First-principles data

K2U7O22 (Pbam) by r²SCAN -> ΔE_hull 9 meV/atom, crystal binding energy relative to isolated atoms 6.48 eV atom⁻¹, volumetric mass density 7.00 g/cm^3, DFT+SOC formation energy -3.206 eV atom⁻¹
La2Rh2Pd (Immm) by r²SCAN -> N_5d(EF) of La in states/(eV·La atom) 0.23, N_4f(EF) of La in states/(eV·La atom) 0.021, N_4d(EF) of Rh in states/(eV·Rh atom) 0.35, N_4d(EF) of Pd in states/(eV·Pd atom) 0.31